Simulation summary

1. solid Os(C20H28) (C20H28 has SMILES CC(C)(C)C([c-]1cccc1)C([c-]1cccc1)C(C)(C)C), molecular crystal, space group Pbca, 8 formula units per primitive cell, hypothetical packing copied from the Ru analogue: rev-vdW-DF2 average osmium–carbon bond length 2.181 Å, shortest H···H contact between neighboring molecules 2.14 Å, shortest intermolecular C···H distance 2.78 Å, shortest C···C contact between neighboring molecules 3.62 Å, shortest intermolecular Os···C distance 3.95 Å